{"formula": "TiTaNi2Si2", "sg": "Amm2", "xc": "PBEsol", "remark": "without LO-TO splitting", "highest zone-center phonon frequency [cm-1]": 418}
{"formula": "TiNb2Mo", "sg": "Fm-3m", "xc": "PET-OMAD-S (machine-learned potential)", "formation energy [eV/atom]": -0.1}
{"formula": "Sc₄Au₃In", "sg": "R3̄m", "case": "external pressure of 3 GPa", "xc": "PET-OMat-S (machine-learned potential)", "remark": "without LO-TO splitting", "highest zone-center phonon frequency [cm-1]": 219}
{"formula": "Al4PAsSb2", "sg": "I-42m", "xc": "PBEsol", "volume [Å³/atom]": 25}